Compound; Symmetry; Theory; Volume per atom [A^3/atom]
orthorhombic AuCl; Cmme; r2SCAN; 26.3